CsRbLa2O4 [P-6m2]
functional: DFT-PBEsol
elastic stiffness constant C33: 105.7 GPa
elastic stiffness constant C44: 17.32 GPa
Hill-averaged Poisson ratio: 0.305
aggregate compressional wave velocity VP: 4.414 km s⁻¹
shear sound speed (polycrystalline): 2.336 km s⁻¹
Debye characteristic temperature from elastic data: 287.0 K

Ga2TeSe [P3m1]
functional: HSE06+D3
elastic stiffness constant C33: 20.87 GPa
elastic stiffness constant C44: 5.93 GPa
Hill-averaged Poisson ratio: 0.234

NiWSb2 [P63/mmc]
functional: HSE12s
elastic stiffness constant C33: 225.7 GPa
elastic stiffness constant C44: 122.3 GPa
Hill-averaged Poisson ratio: 0.291
aggregate compressional wave velocity VP: 4.706 km s⁻¹
shear sound speed (polycrystalline): 2.557 km s⁻¹
Debye characteristic temperature from elastic data: 322.6 K

BaRu2GeP [I4mm]
functional: DFT-r2SCAN
elastic stiffness constant C33: 72.59 GPa
elastic stiffness constant C44: 46.18 GPa
Hill-averaged Poisson ratio: 0.246
aggregate compressional wave velocity VP: 4.452 km s⁻¹
shear sound speed (polycrystalline): 2.586 km s⁻¹
Debye characteristic temperature from elastic data: 311.8 K

zinc aluminum telluride [P-42m]
functional: DFT-r2SCAN
elastic stiffness constant C33: 57.56 GPa
elastic stiffness constant C44: 29.52 GPa
Hill-averaged Poisson ratio: 0.251
aggregate compressional wave velocity VP: 3.780 km s⁻¹
shear sound speed (polycrystalline): 2.180 km s⁻¹
Debye characteristic temperature from elastic data: 229.9 K

SrPdP [P63/mmc]
functional: DFT-r2SCAN
elastic stiffness constant C33: 111.1 GPa
elastic stiffness constant C44: 33.39 GPa
Hill-averaged Poisson ratio: 0.303
aggregate compressional wave velocity VP: 4.800 km s⁻¹
shear sound speed (polycrystalline): 2.550 km s⁻¹
Debye characteristic temperature from elastic data: 302.3 K

ZrNi6Ge6 [P6/mmm]
functional: DFT-r2SCAN
elastic stiffness constant C33: 388.6 GPa
elastic stiffness constant C44: 67.65 GPa
Hill-averaged Poisson ratio: 0.315
aggregate compressional wave velocity VP: 5.534 km s⁻¹
shear sound speed (polycrystalline): 2.874 km s⁻¹
Debye characteristic temperature from elastic data: 404.3 K

Mg2RhAl3 [R-3m], at 10 GPa
functional: DFT-r2SCAN
elastic stiffness constant C33: 304.2 GPa
elastic stiffness constant C44: 90.90 GPa
Hill-averaged Poisson ratio: 0.245
aggregate compressional wave velocity VP: 7.808 km s⁻¹
shear sound speed (polycrystalline): 4.539 km s⁻¹
Debye characteristic temperature from elastic data: 604.0 K

Zr3Zn4Si2 [P-62m]
functional: DFT-r2SCAN
elastic stiffness constant C33: 185.0 GPa
elastic stiffness constant C44: 102.5 GPa
Hill-averaged Poisson ratio: 0.332
aggregate compressional wave velocity VP: 5.346 km s⁻¹
shear sound speed (polycrystalline): 2.679 km s⁻¹
Debye characteristic temperature from elastic data: 351.7 K

Pd2NiSn [P4/mmm]
functional: DFT-PBEsol
elastic stiffness constant C33: 259.1 GPa
elastic stiffness constant C44: 84.70 GPa
Hill-averaged Poisson ratio: 0.322
aggregate compressional wave velocity VP: 5.021 km s⁻¹
shear sound speed (polycrystalline): 2.574 km s⁻¹
Debye characteristic temperature from elastic data: 350.5 K

Ti2S [P63/mmc]
functional: GFN1-xTB (tight binding)
elastic stiffness constant C33: 219.6 GPa
elastic stiffness constant C44: 80.50 GPa
Hill-averaged Poisson ratio: 0.284
aggregate compressional wave velocity VP: 5.782 km s⁻¹
shear sound speed (polycrystalline): 3.176 km s⁻¹
Debye characteristic temperature from elastic data: 412.0 K

Ta8Pt [I4/mmm]
functional: DFT-PBEsol
elastic stiffness constant C33: 304.3 GPa
elastic stiffness constant C44: 85.52 GPa
Hill-averaged Poisson ratio: 0.335
aggregate compressional wave velocity VP: 4.350 km s⁻¹
shear sound speed (polycrystalline): 2.166 km s⁻¹
Debye characteristic temperature from elastic data: 279.9 K

MgSc2SiO6 [R-3]
functional: DFT-r2SCAN
elastic stiffness constant C33: 267.6 GPa
elastic stiffness constant C44: 85.07 GPa
Hill-averaged Poisson ratio: 0.242
aggregate compressional wave velocity VP: 8.481 km s⁻¹
shear sound speed (polycrystalline): 4.945 km s⁻¹
Debye characteristic temperature from elastic data: 762.1 K

Sr4ZnCdGe4O2S12 [P-4]
functional: DFT-HSE06
elastic stiffness constant C33: 79.49 GPa
elastic stiffness constant C44: 16.34 GPa
Hill-averaged Poisson ratio: 0.298
aggregate compressional wave velocity VP: 4.490 km s⁻¹
shear sound speed (polycrystalline): 2.410 km s⁻¹
Debye characteristic temperature from elastic data: 278.4 K

AgAl2Se4 [P-42m], fixed AgAl2Te4 cell
functional: DFT-PBEsol
elastic stiffness constant C33: 22.73 GPa
elastic stiffness constant C44: 14.86 GPa
Hill-averaged Poisson ratio: 0.147
aggregate compressional wave velocity VP: 2.808 km s⁻¹
shear sound speed (polycrystalline): 1.807 km s⁻¹
Debye characteristic temperature from elastic data: 189.0 K

TiWS3Se [P3m1]
functional: rVV10
elastic stiffness constant C33: 53.73 GPa
elastic stiffness constant C44: 7.31 GPa
Hill-averaged Poisson ratio: 0.287